Compound; Space group; Case; Method; a [Å]; b-axis length [Å]; c [Å]; Density ρ [g/cm3]; Average nearest-neighbor distance [Å]
PtTe5; Cmmm, No. 65; at 1.5 GPa; r2SCAN+rVV10; 4.004; 14.31; 5.968; 8.092; 2.839